derived from r2SCAN and from AFQMC on cohesion (with the RPA's size correction) gives ZnBe3O4 (I-42m) a cohesive energy per volume by AFQMC of 0.694 eV/Å³.

derived from r2SCAN and from AFQMC on cohesion (with the RPA's size correction) predicts that Mg2SiO4 (Cmc21) has a cohesive energy per volume by AFQMC of 0.649 eV/Å³.

derived from r2SCAN and from AFQMC on cohesion (with the RPA's size correction) gives Sc2O3 (R-3c) a cohesive energy per volume by AFQMC of 0.607 eV/Å³.

derived from r2SCAN and from AFQMC on cohesion (with the RPA's size correction) predicts that MgB2C2 (Pnnm) has a cohesive energy per volume by AFQMC of 0.644 eV/Å³.

derived from r2SCAN and from AFQMC on cohesion (with the RPA's size correction) gives Be2AlO2N (Cmc21) a cohesive energy per volume by AFQMC of 0.749 eV/Å³.

derived from r2SCAN and from AFQMC on cohesion (with the RPA's size correction) predicts that calcite-type AlBO3 has a cohesive energy per volume by AFQMC of 0.834 eV/Å³.

derived from r2SCAN and from AFQMC on cohesion (with the RPA's size correction) gives BC6N (R3m) a cohesive energy per volume by AFQMC of 1.26 eV/Å³.